LuInSe2 [R-3m, No. 166] was studied in HSE, where its computed minimum direct band gap equals 2.03 eV, its density equals 6.68 g/cm3 and its E_compound − E_competing phases equals 40 meV per atom.

cubic perovskite BaRuO3 [Pm-3m, No. 221] was studied in a test of r2SCAN+rVV10's magnetic order (no splitting calculated), where its average altermagnetic splitting ⟨ΔE⟩ from HSE06 equals 0.000 eV.

Within r2SCAN+U, GeVO4 [I41md, No. 109] is found to have a largest atomic magnetic moment of 0.82 Bohr magnetons, a Js of 0.00 T and an energy gain of the FM state over the most stable alternative spin configuration of -2 meV per magnetic atom.

NaNbO2 [P-6m2, No. 187] was studied in r²SCAN, where its ΔEf equals -2.40 eV atom⁻¹.

Rb2FeAuCl6 [I4/mmm, No. 139] was studied in r2SCAN+U+rVV10, where its density equals 4.06 g/cm3.

Within GGA-PBE, OsTa4VO3 [Amm2] is found to have a density of 13.78 g/cm3, an E_compound − E_competing phases of 123 meV per atom, an energy of cohesion of 7.55 eV atom⁻¹ and a Fermi-level density of states of 0.52 per eV per atom.

Within r2SCAN+rVV10, MgI2 [Fm-3m, No. 225] is found to have a magnetic moment of 0.00 μB per atom.

Within r²SCAN, KCoFeS2 [I-4m2, No. 119] is found to have a magnetic moment of 1.20 μB per atom.

KPtP [P213, No. 198] was studied in r²SCAN, where its volume per atom equals 22.4 A^3/atom.

Within HSE, PaF5 [P4/n, No. 85] is found to have a computed minimum direct band gap of 5.84 eV.

Co4Mn5S8Cl2 [P-4m2, No. 115] was studied in r2SCAN+rVV10, where its density equals 3.63 g/cm3 and its energy of cohesion equals 4.30 eV atom⁻¹.

CsCl-type TmAu [Pm-3m, No. 221] was studied in r²SCAN, where its ΔEf equals -0.97 eV atom⁻¹.

Rb2Si2O5 [Cccm, No. 66] was studied in the learned potential PET-MAD, at its own relaxed structure and not DFT's, where its V (MLIP-relaxed) equals 17.84 A^3/atom, its formation energy after relaxation with a machine-learned potential only equals -2.666 eV atom⁻¹ and its energy above the convex hull after relaxation with a machine-learned potential alone equals 60 meV per atom.

Er2Ir6B [Cm, No. 8] was studied in GGA-PBE, where its density equals 17.01 g/cm3, its E_compound − E_competing phases equals 32 meV per atom and its Fermi-level density of states equals 0.77 per eV per atom.

Within r2SCAN+rVV10, RbCrTi3O8 [P1] (remark: the magnetic order is undecided) is found to have a largest atomic magnetic moment of 2.33 Bohr magnetons, a Js of 0.19 T and an energy gain of the FM state over the most stable alternative spin configuration of 0.0 meV per magnetic atom.

TlBeF3 [P-62m] was studied in r2SCAN+rVV10, where its density equals 5.53 g/cm3, its E_compound − E_competing phases equals 41 meV per atom and its energy of cohesion equals 4.66 eV atom⁻¹.